We ran r2SCAN on a Ga atom (neighbours O at 1.88, 1.92, 2.00 and 2.01 Å; H at 1.68 Å; nearest metal Zn at 2.77 Å; 1.68 Å from the defect) at interstitial H (charge -1; as H on metal; nearest metals Ga at 1.7 Å, Zn at 1.8 Å, Ga at 3.1 Å, In at 3.4 Å and In at 3.5 Å) in low-density amorphous InGaZnO4 (4.75 g/cm³) (remark: not checked against measurements; a learned potential made the glass; usually not the lowest form at this charge; without the cell's charged background, about 0.2 eV higher per unit of positive charge; with the core hole its sign may differ) and found that its initial-state Ga 1s core-level shift (CLS) from the mean Ga binding energy in the defect-free film is -0.11 eV and its Ga 1s BE shift (initial state only, same atom, defective minus pristine) is -0.45 eV.